Calculated properties

| Compound | Theory | Impurity segregation energy from the bulk [eV] | Change in electron Schottky barrier height [eV] |
|---|---|---|---|
| P_Ge at the a-Ti₀.₅₀(Si,Ge)0.50/Si₀.₅Ge₀.₅ contact (plane 4, site 3, 1 Ge + 3 Si neighbours, sample 6) | HSE06 (VASP, unrelaxed) | -0.51 | -0.750 |
| B substituting for Si on the film side of the interface between Si and amorphous Ti₀.₅₀Si₀.₅₀ (sample 18, site 12, coordinated by 8 Ti and 1 Si) | HSE06 + SOC | 0.26 | 0.013 |